Simulation summary

With DD-PBE0 on HSE06 geometries, we obtain for substitutional beryllium on the gallium site complexed with substitutional calcium on the gallium site (BeGa–CaGa) in wurtzite gallium nitride (space group No. 186) (charge -1, spin 1/2, about C1 symmetry, nucleus: Ca with 4 N at 2.20 to 2.25 Å, part of the defect, 2.25 Å from the atom with the most spin) a quadrupole coupling eQVzz/h of ⁴³Ca of -2.40 MHz and a net spin on the atom (in its Voronoi cell) of 0.046 electrons.

With r²SCAN on HSE06 geometries, we obtain for substitutional calcium on the aluminum site complexed with substitutional zinc on the aluminum site (CaAl–ZnAl) in w-aluminum nitride (charge +1, spin 3/2, about Cs symmetry, nucleus: Ca with 5 N at 2.19 to 2.74 Å, part of the defect, 2.22 Å from the atom with the most spin) (remark: a state with opposed spins is lower; the ground state is unsure) a quadrupole coupling eQVzz/h of ⁴³Ca of 3.06 MHz and a net spin on the atom (in its Voronoi cell) of 0.115 electrons.

Calculations on substitutional calcium on the gallium site complexed with substitutional silicon on the gallium site (CaGa–SiGa) in beta-gallium oxide (charge +1, spin 1/2, on the Ga site with 4 O at a mean 1.84 Å and the Ga site with 6 O at a mean 2.00 Å, about C1 symmetry, nucleus: Ca with 6 O at 2.18 to 2.32 Å, part of the defect, 2.32 Å from the atom with the most spin) with PBEsol on HSE06 geometries yield a quadrupole coupling eQVzz/h of ⁴³Ca of -2.58 MHz and a net spin on the atom (in its Voronoi cell) of -0.002 electrons.

With PBEsol on HSE06 geometries, we obtain for substitutional calcium on the aluminum site complexed with substitutional fluorine on the oxygen site (CaAl–FO) in α-alumina (space group No. 167) (charge +1, spin 1/2, about C1 symmetry, nucleus: Ca with 5 O at 2.07 to 2.30 Å and 1 F at 2.10 Å, part of the defect, 4.06 Å from the atom with the most spin) (remark: the sign means little, as η is near 1) a quadrupole coupling eQVzz/h of ⁴³Ca of 3.47 MHz.